Simulation summary

formula, system, theory, ²⁷Al CQ [MHz], spin-up minus spin-down electron count in the atom's Voronoi cell [electrons]
alpha-alumina, "Zr–F complex (ZrAl–FO), charge -1, spin 1/2, about C1 symmetry, nucleus: Al with 1 F at 1.73 Å and 5 O at 1.88 to 1.98 Å, 3.1 Å from the atom with the most spin", r2SCAN on HSE06 geometries, -7.01, 0.042
wurtzite aluminum nitride, "N–Sc complex (N_i–Sc_Al), charge +1, spin 1, about Cs symmetry, nucleus: Al with 4 N at 1.84 to 1.91 Å, 2.6 Å from the atom with the most spin, mean of 2 alike", DD-PBE0 on HSE06 geometries, 13.6, 0.032